DFT results

LAK on r2SCAN geometries predicts that a Zn atom (bonded to 4 O; 2.66 Å from the defect) at interstitial H (charge -1; as a hydroxyl; nearest metals Zn at 2.4 Å, Zn at 2.4 Å, Zn at 2.6 Å, Zn at 2.7 Å and In at 2.7 Å) in amorphous mixed oxide of indium, gallium and zinc in the atomic proportions 1:3:6 (remark: such values missed their lab check; a learned potential made the glass; it may ionize in a larger cell; metals trap two of the electrons, and in HSE06 such forms are almost never as stable as charge +1) has a QCC C_Q for Zn-67 of 19.4 MHz.